transition-state theory on HSE06-D3(BJ)//r2SCAN+rVV10 run on amorphous HfO2 surface with an OH density of 6.7 nm⁻², reaction GaCl3 → GaCl2* + Cl* at a full inhibitor layer of aniline (bound by aniline + OH* → C6H6N* + H2O; 4.2 per nm²), less one molecule per cell,, lateral cell area 1.19 nm², under 10 Pa of gas (remark: not checked against measurements; in the adsorbed product the ligand only bridges to the surface; one patch of a glass that a learned potential made; the product can fall back, so it assumes a further step that takes 1 s; with estimated vibrations) finished: log10 of the net rate per site in s⁻¹ at 150 °C, ignoring competing reactions = -4.6, log10 of the net rate per site in s⁻¹ at 250 °C, ignoring competing reactions = -5.5, log10 of the net rate per site in s⁻¹ at 350 °C, ignoring competing reactions = -6.8
transition-state theory on ωB97M-V//r2SCAN+rVV10 run on methylated amorphous SiO2 (a model of SiOCH), with 2.8 Si-CH3 and 1.4 OH per nm², reaction O-[C3H9Si]* + AlH3(NMe3) → O-AlH2(NMe3)* + [C3H9Si]H (AlH3(NMe3) = trihydrido(trimethylamine)aluminium) at a full inhibitor layer of (dimethylamino)trimethylsilane (bound by SiMe3(NMe2) + H* → SiC3H9* + C2H7N; 0.7 per nm²), 1.45 nm² cell, gas at 10 Pa (remark: not checked against measurements; an unconfirmed saddle; one patch of a glass that a learned potential made; the slab may have a lower form; with estimated vibrations) finished: log10 of the net rate per site in s⁻¹ at 150 °C, ignoring competing reactions = -6.0, log10 of the net rate per site in s⁻¹ at 250 °C, ignoring competing reactions = -5.3, log10 of the net rate per site in s⁻¹ at 350 °C, ignoring competing reactions = -4.7
transition-state theory on optB88-vdW//r2SCAN+rVV10 run on clean (111) surface of copper, reaction HfCp(NMe2)3 → Hf(C5H5)(NMe2)2* + NMe2* (HfCp(NMe2)3 = (cyclopentadienyl)tris(dimethylamido)hafnium) at a full inhibitor layer of butyltrihydroxysilane (bound by Si(nBu)(OH)3 → SiC4H11O3* + ½ H2; 5.4 per nm²), less one molecule per cell,, lateral cell area 1.48 nm², under 10 Pa of gas (remark: not checked against measurements; a surface atom is drawn up, over an unknown barrier; from a constrained structure, not a true saddle; the final products' energy is unknown; the inhibitors move aside, over an unknown barrier; the reference layer relaxed to a lower form; with estimated vibrations) finished: log10 of the net rate per site in s⁻¹ at 150 °C, ignoring competing reactions = -43.5, log10 of the net rate per site in s⁻¹ at 250 °C, ignoring competing reactions = -36.2, log10 of the net rate per site in s⁻¹ at 350 °C, ignoring competing reactions = -31.3
transition-state theory on optB88-vdW//r2SCAN+rVV10 run on W(110), with half a layer of O in threefold hollows (2×1), reaction MoCl5 → MoCl4* + Cl* at a full inhibitor layer of aniline (bound by aniline → C6H6N* + ½ H2; 3.5 per nm²), less one molecule per cell,, 1.70 nm² cell, gas at 10 Pa (remark: not checked against measurements; a structure isn't fully relaxed; an unconfirmed saddle; its electronic state is in doubt; the product can fall back, so it assumes a further step that takes 1 s; with estimated vibrations) finished: log10 of the net rate per site in s⁻¹ at 250 °C, ignoring competing reactions = -2.2, log10 of the net rate per site in s⁻¹ at 400 °C, ignoring competing reactions = -1.7, log10 of the net rate per site in s⁻¹ at 550 °C, ignoring competing reactions = -2.4